DFT results

| Compound | Symmetry | Functional | Remark | Formation energy [eV/atom] |
|---|---|---|---|---|
| Au2SiTe3 | Cmc21 | rVV10 | - | 0.05 |
| CsKPdI4 | #47 | r2SCAN | - | -1.25 |
| ZrPtNi4 | F-43m | HSE06 | - | -0.45 |
| Mg2GeSe4 | #121 | PBEsol | - | -0.77 |
| Pd3Cu2Ge | #65 | LDA | doubtful: it includes the strain energy of another functional's geometry | -0.31 |
| Ag2HgGeS3Se | #8 | PBEsol | - | -0.22 |
| SrPd2Al3 | #191 | LAK | - | -0.65 |
| Ga5N2P2As | Imm2 | MACE-MPA-0 (machine-learned potential) | - | -0.28 |